{"formula": "A15 vanadium-gallium", "xc": "PBE", "net moment [μB per atom]": 0.14}
{"formula": "copper monofluoride (CuF)", "sg": "#139", "xc": "HSE06", "net moment [μB per atom]": 0.00}
{"formula": "B2O7SrTi2", "sg": "#155", "case": "uniaxial [11-20] strain of +3%, laterally clamped", "xc": "LDA+U", "net moment [μB per atom]": 0.17}
{"formula": "elemental iron (Fe)", "sg": "#229", "lab value": "saturation moment per atom = 2.221 μB (0 K)", "xc": "RPBE", "net moment [μB per atom]": 2.24}
{"formula": "Mn4O3S3", "sg": "#155", "case": "+3% biaxial strain parallel to (0001), zero out-of-plane strain", "xc": "HSEsol", "net moment [μB per atom]": 0.00}
{"formula": "CoPd", "sg": "P-3m1", "lab value": "CoPd (phase not stated): saturation moment per atom = 1.16 μB", "xc": "PBEsol", "net moment [μB per atom]": 1.06}
{"formula": "LaFeO3", "sg": "R-3c", "lab value": "LaFeO3 (orthorhombic perovskite, Pnma): saturation moment per atom = 0.0088 μB (single crystal, in a saturating field, weak ferromagnetic moment of canted antiferromagnet)", "xc": "PBEsol", "net moment [μB per atom]": 0.59}
{"formula": "Fe4Se3Te", "sg": "Pmm2", "xc": "SCAN", "net moment [μB per atom]": 1.16}
{"formula": "chromium monoantimonide (CrSb)", "sg": "#194", "case": "at 10 GPa", "xc": "PBE", "net moment [μB per atom]": 1.26}
{"formula": "Br3N3Ni2Sc2", "sg": "#187", "xc": "LDA", "net moment [μB per atom]": 0.06}
{"formula": "iron platinum (FePt)", "sg": "#221", "lab value": "FePt (L1_0, P4/mmm): saturation moment per atom = 1.7 μB (approximate value, magnetometry)", "xc": "LAK", "remark": "not the ground state", "net moment [μB per atom]": 1.84}
{"formula": "AgCoCuPd", "sg": "#156", "xc": "r²SCAN", "net moment [μB per atom]": 0.53}